{"formula": "HfFeGe", "sg": "Pnma", "xc": "r²SCAN", "maximum local moment m_max [μB]": 2.44, "volume magnetization μ0M [T]": 0.51, "modulus of the electron spin polarization P(EF) [%]": 20, "energetic preference for ferromagnetism over the lowest-lying alternative ordering [meV per magnetic atom]": 41}